Calculated properties

| formula | space group | system | method | theoretical largest energy gap near the Fermi level [eV] | theoretical HOMO-LUMO energy gap ΔE_HL [eV] |
|---|---|---|---|---|---|
| BaAg2SiSTe3 | P1 | O substituting for S, 1 in 4 | HSE | 1.426 | 1.426 |